At the RPBE//r²SCAN+rVV10 level, the etch step *RuO3 + *F → RuO3F(g) (the Ru is an adatom, and takes F from the terrace) on F-covered Ru(0001) (4.0 F atoms per nm² on the terrace) (1.01 nm² cell) (remark: not checked against measurements) shows a reaction energy (to the adsorbed product in its lowest form found) of 0.59 eV.